Computed values

In–P bond scission in In(OH)2(H2O)-PH2, a molecular model of InP, via acidic hydrolysis with H3O⁺ in water, no additional explicit H2O molecules, 1 mol/L etchant, hydrolytic route | ωB97M-V/SMD//B3LYP-D4 (remark: this method missed its lab check; includes the metal's uptake of water; the metal may hold too few waters; with so few waters the separated reactants lie too high, so the etchant seems too reactive) | electronic complexation energy (reactant complex minus separated reactants): -133.0 kJ mol⁻¹ | electronic energy of the first transition state relative to the separated reactants (2 H transfers): -10.6 kJ/mol | electronic energy of the intermediate relative to the separated reactants (with the bond whole and no new group other than water on the metal): -85.9 kJ/mol | ΔE(TS2, In–P cleavage) relative to separated reactants: -51.9 kJ mol⁻¹ | electronic energy change from the isolated reactants to the product complex: -54.6 kJ mol⁻¹
oxidation of the In–P bond in the InP cluster model In(OH)2(H2O)-PH2 by Br2 in aqueous solution, multistep oxidation in 1 M etchant with 3 extra explicit solvent waters | ωB97M-V/SMD//B3LYP-D4 (remark: this method missed its lab check; includes the metal's uptake of water; the metal may hold too few waters) | electronic complexation energy (reactant complex minus separated reactants): -64.7 kJ mol⁻¹ | electronic energy of the first intermediate relative to the separated reactants (with the bond whole and no new group other than water on the metal after the oxidant has split): -241.1 kJ/mol | electronic energy of the second intermediate relative to the separated reactants (with the bond whole and no new group other than water on the metal after the oxidant has split): -255.2 kJ/mol | electronic energy of the third saddle point (In-P breaking) relative to the separated-reactant limit: -247.7 kJ mol⁻¹ | electronic energy change from the isolated reactants to the product complex: -377.6 kJ mol⁻¹
the aqueous cleavage of the Ga-N bond of GaCl2(H2O)-NHGa(OH)2(H2O) (a cluster model of GaN) by F⁻, 3 further explicit waters, etchant at 1 mol/L, a path on which the metal first binds the new group | ωB97M-V/SMD//B3LYP-D4 (remark: this method missed its lab check; includes the metal's uptake of water; the metal may hold too few waters; forms with a further bridge, which can be much lower, were left out) | electronic complexation energy (reactant complex minus separated reactants): -82.0 kJ mol⁻¹ | electronic energy of the first saddle point (Ga–F bond making with 2 H transfers) relative to the separated-reactant asymptote: -55.9 kJ mol⁻¹ | electronic energy of the intermediate (bond intact, new non-water ligand on the metal) relative to separated reactants: -88.1 kJ mol⁻¹ | ΔE(TS2, Ga–N cleavage) relative to separated reactants: -29.3 kJ mol⁻¹ | electronic energy change from the isolated reactants to the product complex: -106.2 kJ mol⁻¹
NH3-assisted hydrolysis of the Si–H bond in SiF3-H in aqueous solution, plus 3 explicit H2O, etchant conc. 1 M, proceeding associatively | ωB97M-V/SMD//B3LYP-D4 (remark: this method missed its lab check) | electronic complexation energy (reactant complex minus separated reactants): -19.4 kJ mol⁻¹ | electronic energy of formation of the first intermediate (adduct) from the isolated reactants: -112.2 kJ mol⁻¹ | electronic energy at the second saddle point (forming Si···O bond) with the separated reactants taken as zero: -74.3 kJ mol⁻¹ | ΔE_el(separated reactants → adduct IM2): -83.8 kJ mol⁻¹ | electronic energy of the third transition state relative to the separated reactants (Si-H breaks and 3 H transfers): -13.4 kJ/mol | electronic energy change from the isolated reactants to the product complex: -171.8 kJ mol⁻¹
H3PO4-aided aqueous reaction of water with the SiGe model cluster SiH2(OH)-GeH3 that breaks the Si–Ge bond, adduct-free direct pathway, 1 M etchant, 3 added explicit waters | ωB97M-V/SMD//B3LYP-D4 (remark: this method missed its lab check) | electronic complexation energy (reactant complex minus separated reactants): -38.2 kJ mol⁻¹ | electronic energy of the first transition state relative to the separated reactants (Si-O forms, Si-Ge breaks and 2 H transfers): 43.7 kJ/mol | electronic energy of the reaction intermediate (bond broken, new group bound to the centre) relative to the isolated reactants: 12.0 kJ mol⁻¹ | electronic energy change from the isolated reactants to transition state 2 (hydrogen transfer): 18.5 kJ mol⁻¹ | electronic energy change from the isolated reactants to the product complex: -116.4 kJ mol⁻¹
cleavage of the Al–O bond by aqueous OH⁻ in the AlF2(H2O)-OAl(OH)2(H2O) cluster model of Al2O3, 1 M etchant, +3 explicit H2O, hydrolytic cleavage | ωB97M-V/SMD//B3LYP-D4 (remark: this method missed its lab check; includes the metal's uptake of water; the metal may hold too few waters; forms with a further bridge, which can be much lower, were left out) | electronic complexation energy (reactant complex minus separated reactants): -155.5 kJ mol⁻¹
H2O2/HCl oxidation of the Ge-Ge bond in Ge(GeH3)2(OH)-GeH3, a cluster model of germanium, in water, 3 extra waters included explicitly, relative to the preassociated etchant at 1 M, single-step oxidation path | ωB97M-V/SMD//B3LYP-D4 (remark: this method missed its lab check) | electronic complexation energy (reactant complex minus separated reactants): -55.2 kJ mol⁻¹ | electronic energy of the transition state relative to the separated reactants (2 Ge-O bonds form, Ge-Ge breaks and O-O breaks): 68.2 kJ/mol | electronic energy change from the isolated reactants to the product complex: -426.5 kJ mol⁻¹
H2O2/HF oxidation of the Ge-Ge bond in GeH2(OH)-GeH3, a cluster model of germanium, in water, 3 extra waters included explicitly, relative to the preassociated etchant at 1 M, multistep oxidation path | ωB97M-V/SMD//B3LYP-D4 (remark: this method missed its lab check) | electronic complexation energy (reactant complex minus separated reactants): -32.4 kJ mol⁻¹ | electronic energy of the adduct intermediate relative to the separated reactants: -22.8 kJ mol⁻¹ | electronic energy change from the isolated reactants to the product complex: -419.6 kJ mol⁻¹
acidic hydrolytic cleavage of the Sc-O bond joining Sc(OH)2(H2O) and OSi(OH)3 by H3O⁺ in aqueous solution, as a cluster model of scandium silicate, 1 M etchant, +3 explicit H2O, hydrolytic cleavage | ωB97M-V/SMD//B3LYP-D4 (remark: this method missed its lab check; includes the metal's uptake of water; the metal may hold too few waters; forms with a further bridge, which can be much lower, were left out) | electronic complexation energy (reactant complex minus separated reactants): -169.6 kJ mol⁻¹ | relative electronic energy of the Sc–O cleavage transition state (separated reactants as zero): -109.6 kJ mol⁻¹ | electronic energy change from the isolated reactants to the product complex: -141.9 kJ mol⁻¹
aqueous cleavage of the Si-H bond of SiH2(CH3)-H (a cluster model of hydrogen-rich SiC or SiCO) by HF, adduct-free direct pathway, 1 M etchant, 3 added explicit waters | ωB97M-V/SMD//B3LYP-D4 (remark: this method missed its lab check) | electronic complexation energy (reactant complex minus separated reactants): -12.2 kJ mol⁻¹ | electronic energy of the transition state with respect to the isolated reactants, Si-F bond forming while Si-H breaks with transfer of 4 H: 53.0 kJ mol⁻¹ | electronic energy change from the isolated reactants to the product complex: -68.9 kJ mol⁻¹
cleavage of the Sn–O bond by aqueous OH⁻ in the SnF3-OSn(OH)3 cluster model of SnO2, 1 M etchant, +3 explicit H2O, hydrolytic cleavage | ωB97M-V/SMD//B3LYP-D4 (remark: this method missed its lab check; includes the metal's uptake of water; the metal may hold too few waters; forms with a further bridge, which can be much lower, were left out) | electronic complexation energy (reactant complex minus separated reactants): -341.8 kJ mol⁻¹ | relative electronic energy of the Sn–O cleavage transition state (separated reactants as zero): -274.6 kJ mol⁻¹ | electronic energy change from the isolated reactants to the product complex: -301.3 kJ mol⁻¹
the aqueous cleavage of the Ga-O bond of Ga(OH)2(H2O)-OSn(OH)3 (a cluster model of an oxide of In, Ga, Zn or Sn, such as IGZO or ITO) by HF with H3O⁺, 3 further explicit waters, etchant at 1 mol/L, its parts already together, a path on which the metal first binds the new group | ωB97M-V/SMD//B3LYP-D4 (remark: this method missed its lab check; includes the metal's uptake of water; the metal may hold too few waters; forms with a further bridge, which can be much lower, were left out) | electronic complexation energy (reactant complex minus separated reactants): -195.9 kJ mol⁻¹ | electronic energy of the first saddle point (Ga–F bond making with 2 H transfers) relative to the separated-reactant asymptote: -154.9 kJ mol⁻¹ | electronic energy of the intermediate (bond intact, new non-water ligand on the metal) relative to separated reactants: -230.7 kJ mol⁻¹ | ΔE(TS2, Ga–O cleavage + H transfer) vs. separated reactants: -175.5 kJ mol⁻¹ | electronic energy change from the isolated reactants to the product complex: -191.5 kJ mol⁻¹
aqueous-phase scission of the aluminum–nitrogen bond in Al(OH)2(H2O)-NH2 (a molecular model for AlN) by HBr, pathway with the new ligand coordinating to the metal first, 3 additional explicit waters, preformed etchant complex at 1 mol/L | ωB97M-V/SMD//B3LYP-D4 (remark: this method missed its lab check; includes the metal's uptake of water; the metal may hold too few waters) | electronic complexation energy (reactant complex minus separated reactants): -89.4 kJ mol⁻¹ | electronic energy of TS1 (Al–Br bond formation and H transfer) relative to the separated reactants: -57.9 kJ mol⁻¹ | electronic energy of the intermediate (bond intact, new non-water ligand on the metal) relative to separated reactants: -70.9 kJ mol⁻¹ | ΔE(TS2, Al–N cleavage) relative to separated reactants: -15.5 kJ mol⁻¹ | electronic energy change from the isolated reactants to the product complex: -77.3 kJ mol⁻¹
F⁻ attack on an In(OH)2(H2O)-OIn(OH)2(H2O) cluster representing In2O3 with In–O bond rupture in aqueous medium, 3 additional explicit water molecules, 1 M etchant, pathway in which the metal first binds the incoming group | ωB97M-V/SMD//B3LYP-D4 (remark: this method missed its lab check; includes the metal's uptake of water; the metal may hold too few waters; forms with a further bridge, which can be much lower, were left out) | electronic complexation energy (reactant complex minus separated reactants): -124.3 kJ mol⁻¹ | ΔE(TS2, In–O cleavage) relative to separated reactants: -92.7 kJ mol⁻¹
F⁻-induced rupture of the Si–Si bond in the model silicon cluster SiHF2-SiH3 in water with NH4⁺ present, 1 M pre-complexed etchant, +3 explicit H2O, associative route | ωB97M-V/SMD//B3LYP-D4 (remark: this method missed its lab check) | electronic complexation energy (reactant complex minus separated reactants): -32.4 kJ mol⁻¹ | electronic energy of the first transition state relative to the separated reactants (Si-F forms and Si-O forms): -11.1 kJ/mol | electronic energy of formation of the first intermediate (adduct) from the isolated reactants: -50.2 kJ mol⁻¹ | electronic energy change from the separated reactants to the second transition state, in which the Si–Si bond is cleaved: -10.5 kJ mol⁻¹ | E_el(INT2, bond cleaved, new group on the center) − E_el(separated reactants): -18.9 kJ mol⁻¹ | electronic energy of TS3 (2 H transfers) relative to the separated reactants: -13.1 kJ mol⁻¹
Si-H oxidation of SiH2(OH)-H by HO2⁻(aq), multistep oxidation in 1 M etchant with 3 extra explicit solvent waters | ωB97M-V/SMD//B3LYP-D4 (remark: this method missed its lab check) | electronic complexation energy (reactant complex minus separated reactants): -61.6 kJ mol⁻¹ | electronic energy of the first transition state (Si-O bond formation) relative to the separated reactants: -33.2 kJ mol⁻¹ | electronic energy of the adduct intermediate relative to the separated reactants: -60.9 kJ mol⁻¹ | second-TS electronic energy referenced to the separated reactants, H-O forms, Si-H breaks, O-O breaks and H transfer: 3.9 kJ mol⁻¹ | electronic energy change from the isolated reactants to the product complex: -508.8 kJ mol⁻¹